DFT results

Task: estimate the r2SCAN meta-GGA result for a freestanding sheet of PtSeTe (space group No. 164) (2-layer).
Answer: density of states N(E) averaged over approximately E<sub>F</sub> ± 0.2 eV 0.303 states/eV per atom

Q: What does HSE06 hybrid DFT give for the (11-20) surface plane of vanadium gallium oxide (VGaO<sub>2</sub>) (space group No. 166) (t<sub>film</sub> = 5.5 Å)?
A: The density of states N(E) averaged over approximately E<sub>F</sub> ± 0.2 eV is 0.169 states/eV per atom.

Task: estimate the r2SCAN meta-GGA result for HfTi<sub>2</sub>Ga<sub>2</sub> intermetallic (space group No. 127).
Answer: density of states N(E) averaged over approximately E<sub>F</sub> ± 0.2 eV 0.936 states/eV per atom

Q: What does r2SCAN meta-GGA give for Nb8Fe (space group Fmmm)?
A: The density of states N(E) averaged over approximately E<sub>F</sub> ± 0.2 eV is 0.979 states/eV per atom.

Task: estimate the r2SCAN meta-GGA result for the (1 0 1) surface plane of V<sub>5</sub>MoMn<sub>4</sub> intermetallic (space group No. 123) (t<sub>film</sub> = 5.6 Å).
Answer: density of states N(E) averaged over approximately E<sub>F</sub> ± 0.2 eV 0.876 states/eV per atom

Task: estimate the r2SCAN meta-GGA result for a (101)-oriented film of thorium germanide (Th<sub>2</sub>Ge) (t ≈ 12 Å, outermost Ge atoms replaced with Sn).
Answer: density of states N(E) averaged over approximately E<sub>F</sub> ± 0.2 eV 1.011 states/eV per atom

Q: What does DFT-LDA give for WMo<sub>2</sub>Ru<sub>3</sub> intermetallic (space group No. 187)?
A: The density of states N(E) averaged over approximately E<sub>F</sub> ± 0.2 eV is 0.892 states/eV per atom.

Q: What does r2SCAN meta-GGA give for Hf<sub>3</sub>Pt<sub>2</sub>NiAl<sub>3</sub> intermetallic (space group No. 189)?
A: The density of states N(E) averaged over approximately E<sub>F</sub> ± 0.2 eV is 0.253 states/eV per atom.

Q: What does r2SCAN meta-GGA give for the (110) surface of In3Te (space group P4/mmm) (13.9 Å film)?
A: The density of states N(E) averaged over approximately E<sub>F</sub> ± 0.2 eV is 0.341 states/eV per atom.

Task: estimate the r²SCAN+rVV10 result for lanthanum nickel silicide (La<sub>2</sub>Ni<sub>3</sub>Si<sub>2</sub>) (space group No. 12).
Answer: density of states N(E) averaged over approximately E<sub>F</sub> ± 0.2 eV 0.675 states/eV per atom

Q: What does HSE06 hybrid DFT give for the (0 0 1) surface plane of MgLa<sub>3</sub>Al intermetallic (space group No. 63) (t<sub>film</sub> = 8.2 Å)?
A: The density of states N(E) averaged over approximately E<sub>F</sub> ± 0.2 eV is 0.819 states/eV per atom.

Task: estimate the r2SCAN meta-GGA result for the (11-20) surface plane of Sc<sub>4</sub>RhInGa<sub>2</sub> intermetallic (space group No. 166) (t<sub>film</sub> = 4.7 Å).
Answer: density of states N(E) averaged over approximately E<sub>F</sub> ± 0.2 eV 0.892 states/eV per atom

Task: estimate the DFT (PBEsol) result for a (110)-oriented film of ordered Mg<sub>0.8</sub>Zn<sub>0.2</sub>Ag (t ≈ 9 Å, outermost Mg atoms replaced with Cd) (remark: doubtful).
Answer: density of states N(E) averaged over approximately E<sub>F</sub> ± 0.2 eV 0.288 states/eV per atom

Q: What does DFT (PBEsol) give for the (0001) surface plane of Ag<sub>3</sub>Zn<sub>3</sub>In intermetallic (space group No. 176) (t<sub>film</sub> = 4.6 Å) (remark: doubtful)?
A: The density of states N(E) averaged over approximately E<sub>F</sub> ± 0.2 eV is 0.530 states/eV per atom.

Task: estimate the DFT (PBEsol) result for a (0001)-oriented film of Ni<sub>2</sub>Sn<sub>3</sub> intermetallic (t ≈ 12 Å, outermost Sn atoms replaced with In) (remark: doubtful).
Answer: density of states N(E) averaged over approximately E<sub>F</sub> ± 0.2 eV 0.455 states/eV per atom

Q: What does HSE03 give for a (001)-oriented film of ZnInGa intermetallic (~12 Å thick, indexed on the ordered crystal's axes) (remark: doubtful)?
A: The density of states N(E) averaged over approximately E<sub>F</sub> ± 0.2 eV is 0.333 states/eV per atom.

Q: What does r2SCAN meta-GGA give for Zr<sub>2</sub>AuAg intermetallic (space group No. 123)?
A: The density of states N(E) averaged over approximately E<sub>F</sub> ± 0.2 eV is 1.089 states/eV per atom and the mean Fermi speed is 4.539 10⁵ m/s.

Task: estimate the DFT (PBEsol) result for gadolinium aluminum silicide (GdAl<sub>2</sub>Si<sub>2</sub>) (space group No. 164).
Answer: density of states N(E) averaged over approximately E<sub>F</sub> ± 0.2 eV 0.443 states/eV per atom, spin polarization near the Fermi level -22.27 % and maximum local spin moment 6.973 Bohr magnetons

Task: estimate the HSE06 hybrid DFT result for the (10-10) surface plane of tantalum rhenium silicide (TaReSi) (space group No. 189) (t<sub>film</sub> = 11.8 Å).
Answer: density of states N(E) averaged over approximately E<sub>F</sub> ± 0.2 eV 0.237 states/eV per atom

Task: estimate the HSE06 hybrid DFT result for In<sub>5</sub>Sn intermetallic (space group No. 155).
Answer: density of states N(E) averaged over approximately E<sub>F</sub> ± 0.2 eV 0.441 states/eV per atom

Q: What does r2SCAN meta-GGA give for the (11-20) surface of RuNi3Cu2 (space group P3m1) (3.8 Å film)?
A: The density of states N(E) averaged over approximately E<sub>F</sub> ± 0.2 eV is 0.793 states/eV per atom, the spin polarization near the Fermi level is -50.38 % and the maximum local spin moment is 1.551 Bohr magnetons.

Q: What does HSE06 hybrid DFT give for TiNbGe (space group I4/mmm)?
A: The density of states N(E) averaged over approximately E<sub>F</sub> ± 0.2 eV is 0.432 states/eV per atom.

Task: estimate the N12 result for a (010)-oriented film of nickel tin antimonide (Ni<sub>2</sub>SnSb) (~10 Å thick, indexed on the ordered crystal's axes).
Answer: density of states N(E) averaged over approximately E<sub>F</sub> ± 0.2 eV 0.592 states/eV per atom

Task: estimate the mTASK result for the (1 0 0) surface plane of CaMg<sub>5</sub>La<sub>2</sub> intermetallic (space group No. 139) (t<sub>film</sub> = 12.4 Å).
Answer: density of states N(E) averaged over approximately E<sub>F</sub> ± 0.2 eV 0.578 states/eV per atom